Computed values

1. ZrSiC2 (Pmn2_1, No. 31): r2SCAN density ρ 5.056 g/cm^3, avg. NN distance rNN 1.956 Å, lattice constant a 3.324 Å, cell length b 7.988 Å, lattice parameter c 3.546 Å, mean distance d_avg of the 4 nearest atoms from the Zr site 2.325 Å